ZnSiN2 in P-6m2 by rVV10 -> formation energy per atom 0.35 eV per atom
ordered Rb1.5Li0.5O in Pn-3m by DFT-r2SCAN -> formation energy per atom -1.00 eV per atom